Formula	Symmetry	Functional	Formation energy per atom [eV per atom]
cesium indium fluoride (Cs3InF4)	R3m, No. 160	PET-MAD-S 1.6+D3(BJ) (machine-learned potential)	-2.69